Calculated properties

## borophosphosilicate glass (Si28B6P4O75, B:P:Si = 3:2:14), reaction P-O + H2 → P-H + H-O of one molecule with one P-O bond, at one 1.57 Å bond picked as typical, with the attacked P bonded to 4 O, and the leaving O to 1 P and 1 Si at an angle of 128° to the bond, with the molecule beside it, before it reacts
r²SCAN+rVV10 results
remark: the glass is a bond-switching model
P–O distance (attacked atom to leaving atom): 1.57 Å
r(P_attacked–H_mol) for the molecule's attacking atom: 3.27 Å
distance between the attacking H of the molecule and the transferred H: 0.75 Å
d(O_leaving–H_transferred): 4.65 Å